Calculated properties

compound  symmetry  system  method  remark  result  measured
4H-SiC  P6$_{3}$mc  at 5 GPa  HSE12s  -  calculated minimum direct band gap 4.464 eV  SiC (cubic, F-43m) at ambient pressure: smallest direct gap = 6.0 eV (300 K)
CsCl-type MnRh  -  +1.6% biaxial strain in the (110) plane  r2SCAN meta-GGA  -  net magnetization 2.09 μ_B/atom  -
1T-TaS2  P-3m1  -  HSE06+D3(BJ)  -  lowest Γ-point phonon frequency excluding acoustic modes (imaginary reported as negative) 241.7 1/cm  -
Pb6S3Se2Te  C2/m  -  DFT (PBEsol)  -  Debye temperature Θ$_{D}$ from the average sound velocity 211.0 K  -
TiPt2Ge3  Pm  -  PET-OMat-S (machine-learned potential)  -  formation energy -0.42 eV/atom  -
Lu$_{2}$Pt$_{2}$Ga  C2/m  -  DFT (PBEsol)  -  mean atomic volume 19.3 A^3/atom  -
MoRhAg  Imm2  -  HSEsol  -  calculated VBM–CBM gap 0.00 eV  -
RhLiCu$_{4}$  F$\bar{4}$3m  -  MS-B86bl  -  mean atomic volume 12.5 A^3/atom  -
Y$_{2}$Zr$_{3}$Zn$_{2}$  R3m  -  HSE06 hybrid DFT  -  formation energy -0.17 eV/atom  -
Ba2InO3Cl  P4/nmm  -  r2SCAN+D3(BJ)  -  formation energy -2.65 eV/atom  -
beta-PtAl  -  -  HSE06 hybrid DFT  -  mean atomic volume 14.4 A^3/atom  -
NbCu  P63/mmc  -  HISS  -  lowest Γ-point phonon frequency excluding acoustic modes (imaginary reported as negative) 137.4 1/cm  -
TiRh$_{7}$  Fm$\bar{3}$m  +1% biaxial strain in the (001) plane  r2SCAN meta-GGA  without LO-TO splitting  maximum zone-center phonon frequency (no LO-TO splitting) 254 1/cm  -
Zr$_{4}$Al  I4/m  -  DFT (PBEsol)  -  average DOS within approximately ±0.4 eV of the Fermi level 1.132 states/eV per atom  -
LaBiRuAlO$_{6}$  R3  at 3 GPa  PBEsol+DMFT  -  largest lasting magnetic moment of any d shell in the paramagnetic regime 0.890 μ_B; largest instantaneous d-electron local moment 1.364 μ_B  -
Zr$_{2}$Ti$_{2}$GeSi  P4mm  -1% biaxial strain in the (001) plane  HISS  -  calculated VBM–CBM gap 0.00 eV  -